{"formula": "WF6 on Ge(100)(2×1) with a single OH and a single H on each dimer, the OH groups aligned on one side of the row", "case": "molecularly adsorbed at 0.78 per nm²", "xc": "ωB97M-V//r²SCAN+rVV10", "remark": "not checked against measurements", "binding energy to the surface (negative if bound) [eV]": -0.89}
{"formula": "H transfer from adsorbed HCOOH to adsorbed acac, giving Hacac* + HCOO*, on Mo(111)", "case": "Hacac: acetylacetone (enol), acac: acetylacetonate", "xc": "rev-vdW-DF2", "remark": "not checked against measurements", "energy change of the surface reaction, each species adsorbed on its own [eV]": 0.03}
{"formula": "the aqueous oxidation of the Si-Si bond of SiH(SiH3)2-SiH3 (a cluster model of silicon) by Cl2", "case": "3 further explicit waters, etchant at 1 mol/L, one-step oxidation", "xc": "LC-ωPBE-D3(BJ)/SMD//B3LYP-D4", "remark": "this method missed its lab check", "effective activation Gibbs energy at 25 °C (maximum rise above the lowest preceding minimum, reactants included) [kJ/mol]": 112.3, "log10(k_Eyring/s⁻¹) per bond at 25 °C with 1 mol/L etchant": -6.9}
{"formula": "zinc-blende SiGe", "sg": "F-43m, cubic", "case": "Ge_i center, chemically ordered alloy, defect charge +1, total spin 1/2, approximate point group Cs", "xc": "HSE06", "remark": "this charge is never the stable one", "total spin-up minus spin-down population of the Ge atoms [electrons]": 0.36, "total spin-up minus spin-down population of the Si atoms [electrons]": 0.64}
{"formula": "a-In–Ga–Zn–O with cation ratio In:Ga:Zn = 4:1:1", "case": "48 In atoms, quenched sample no. 4, free of defects", "xc": "r²SCAN with semicore states", "remark": "such values missed their lab check, which had only other elements; a learned potential made the glass", "avg. ¹¹⁵In QCC magnitude (C_Q, all sites) [MHz]": 213, "mean absolute ¹¹⁵In C_Q of the 18 InO5 sites [MHz]": 236, "mean absolute ¹¹⁵In C_Q of the 28 InO6 sites [MHz]": 202}
{"formula": "beta-Si3N4", "case": "As_Si center, charge 0, spin 1/2, about Cs symmetry, nucleus: Si with 4 N at 1.73 Å, 3.13 Å from the atom with the most spin", "xc": "r²SCAN on HSE06 geometries", "remark": "this charge is never the stable one", "local spin population from Voronoi analysis [electrons]": 0.008}
{"formula": "P42/nmc Hf0.5Zr0.5O2 containing 3.12 cation% Ge and non-compensating O vacancies on 1.56% of the O sublattice", "case": "no applied stress, one SQS realization with cell contents Zr16Hf15GeO63", "xc": "r2SCAN", "remark": "not checked against measurements; the tetragonal cell is distorted, and is tetragonal only on average", "orientationally averaged ε_∞": 4.94}
{"formula": "a-In–Ga–Zn–O with cation ratio In:Ga:Zn = 3:1:1", "case": "O atom (bonded to 1 In, 1 Ga and 1 Zn; 3.72 Å from the defect) at an O vacancy (charge 0; the missing O was bonded to 2 In and 2 Zn; nearest metals In at 1.7 Å, Zn at 2.1 Å, In at 2.2 Å, Zn at 2.6 Å and Ga at 3.2 Å)", "xc": "HSE06 on r²SCAN geometries", "remark": "such values missed their lab check; a learned potential made the glass", "oxygen-17 quadrupolar coupling C_Q [MHz]": -2.86}
{"formula": "elementary step Ru(acac)(CO)* → Ru(CO)* + acac* over Ru(0001)", "case": "acac: acetylacetonate", "xc": "harmonic transition-state theory on rev-vdW-DF2", "remark": "this method missed its lab check on barriers; DFT didn't follow the whole path", "log₁₀ of the forward rate constant k_f (s⁻¹) at 200 °C": 4.1, "log₁₀ of the forward rate constant k_f (s⁻¹) at 300 °C": 5.3, "log₁₀ of the forward rate constant k_f (s⁻¹) at 400 °C": 6.2, "base-10 logarithm of the per-site reverse rate constant in s⁻¹ at 300 °C and unit coverages": 7.5}
{"formula": "Ti at the coincidence interface of Ru(0001) with O-terminated α-quartz SiO2(0001)", "case": "one solute atom per 0.82 nm², matched at 13:4 surface cells, rotated by 13.9°, SiO2 strained by -0.9% and -0.9%", "xc": "r2SCAN", "remark": "not checked against measurements; an idealized interface, with no sites tried inside the SiO2; a lower, rearranged form isn't counted; the fracture surfaces are metastable; the bare oxygen-rich face may have a lower form", "solute segregation energy to the free Ru fracture surface relative to a substitutional site in bulk Ru (negative if bound) [eV]": -0.46}
{"formula": "Zr(NMe2)4 adsorbed on Si(100)-(2×1), with one Cl on each dimer atom", "case": "coverage 0.85 per nm², reacted: split into ZrC6H18N3Cl (with Cl from the surface, unbound) and C2H6N (on Si), 1 Zr-N bond opened", "xc": "RPBE-D3//r²SCAN+rVV10", "remark": "not checked against measurements; other products may be lower", "E_ads for reactive adsorption from the gas phase (negative if exothermic) [eV]": -0.36}
{"formula": "bare RuAl(110)", "case": "surface Ru atom (bonded to 6 Al and 4 Ru, and to Cl of the adsorbate; 0.1 Å above the adsorbate-free surface's top heavy atom; one of 2 alike) beside intact adsorbed SOCl2, coverage 1.00 per nm²", "xc": "PBEsol ΔSCF on r²SCAN+rVV10 geometries", "remark": "its lab check passed, but had no case like this; partly dissociated, with a bond stretched by over 18%; at best metastable, as a reacted form is lower", "Ru 3d5/2 relative binding energy (substrate line set to zero) [eV]": 0.11}
{"formula": "α-quartz SiO2", "case": "Vac_Si center, charge -3, spin 1/2, about C1 symmetry, nucleus: O with 1 Si at 1.61 Å, with the most spin", "xc": "HSE06", "remark": "HSE06, which gave the structure, may spread the hole too far", "¹⁷O principal hyperfine coupling constant (smallest in magnitude) [MHz]": 32.6, "oxygen-17 hyperfine interaction tensor eigenvalue with the middle absolute value [MHz]": 34.9, "¹⁷O A-tensor eigenvalue of largest magnitude [MHz]": -279, "core contribution to the ¹⁷O Fermi contact term [MHz]": 87.6}
{"formula": "CaZrO3 with the perovskite structure", "case": "(001) film at +3% biaxial strain, space group Cc, pseudocubic axes a ≤ b, single domain at 0 K and fixed strain", "xc": "LDA", "remark": "not checked against measurements", "minimum eigenvalue of the total (electronic + ionic) dielectric tensor": 19.6, "middle eigenvalue of the static dielectric tensor": 22.5, "maximum static dielectric eigenvalue ε_max": 25.3}
{"formula": "TaN(110)/FE-Hf0.5Zr0.5O2(001) (Pca2_1)/TaN(110) junction at zero bias (short circuit)", "case": "8 cation planes thick, ordered alloy, rock-salt TaN strained to fit the film, abrupt single-domain model, polarization counted from cubic fluorite, planes counted from the interface that the polarization points away from", "xc": "r²SCAN+rVV10", "remark": "not checked against measurements", "mean cation Bader charge q_Bader in cation plane 1 [e]": 2.57, "mean cation Bader charge q_Bader in cation plane 2 [e]": 2.67, "mean cation Bader charge q_Bader in cation plane 3 [e]": 2.67, "mean cation Bader charge q_Bader in cation plane 4 [e]": 2.67, "mean cation Bader charge q_Bader in cation plane 5 [e]": 2.67, "mean cation Bader charge q_Bader in cation plane 6 [e]": 2.67}
{"formula": "amorphous HfOF2", "case": "reaction Hf(hfac)2* + 2 F* → Hf vacancy + HfF2(hfac)2(g) at a top Hf atom (originally bonded to 6 F), surface unit cell of 1.39 nm²", "xc": "r²SCAN+rVV10", "remark": "not checked against measurements; a state may be metastable; crowded by its periodic images; one site of one small amorphous model", "E_des(etch product) [eV]": 3.03}